strained cells' levels (r2SCAN, without spin-orbit coupling) gives ordered MgSe0.5S0.5 (space group P-4m2) an electrons' deformation potential of 1.6 eV.
r2SCAN, with independent particles predicts that CrNi12Si3 (space group P4/mmm) has a film's extinction coefficient k at 365 nm of 2.65 and a film's refractive index n at 365 nm of 1.73.
r2SCAN predicts that a (10-10)-oriented BBa3O3P surface (space group P6_3/mmc) has a surface energy of 0.73 J/m2.
r2SCAN predicts that a (10-16)-oriented Ni2SiTi surface (space group P6_3/mmc) (spin-unpolarized) has a work function of 3.97 eV.
r2SCAN+rVV10 gives H4Th2Tl (space group I4/mcm) a density of 11.33 g/cm³, an energy above competing phases of -22 meV/atom, a cohesive energy of 4.03 eV/atom and a states at Fermi level of 0.19 per eV per atom.
HSE06 gives CrO5Pb2 (space group C2/m) a magnetic moment of 0.00 μB/atom.
the Bethe-Salpeter equation (on r2SCAN's bands, from G0W0's gap) gives spinel ZnGa2O4 (space group Fd-3m) a computed photon energy of the first bright exciton (counted from G0W0's gap) of 5.08 eV.
Boltzmann equation in r2SCAN+U predicts that BaAu2O4 (space group I41/a) has a share of the lattice thermal conductivity that is tunnelling between modes at 300 K by the Boltzmann equation in r2SCAN+U of 1.90 %, a ratio of the best direction's lattice thermal conductivity to the worst's at 300 K by the Boltzmann equation in r2SCAN+U of 1.23, a lattice thermal conductivity in its worst direction at 300 K by the Boltzmann equation in r2SCAN+U of 10.74 W/(m K), a mean width of the phonons, as a share of their frequency, in r2SCAN+U at 300 K of 1.5 % and a mean lattice thermal conductivity in r2SCAN+U at 300 K of 11.55 W/(m K).
r2SCAN predicts that Sr2YSbO6 (space group P21/c) has a lattice thermal conductivity in its best direction at 300 K by the Boltzmann equation in r2SCAN of 3.59 W/(m K).
r2SCAN gives D023 MnPd3 a formation energy of -0.36 eV/atom.
r2SCAN predicts that a (11-20)-oriented Rh5Y surface (space group P6/mmm) has a work function of 4.28 eV.
r2SCAN+U predicts that Mg2O4Ti (space group P4_122) has a computed least direct gap of 4.10 eV.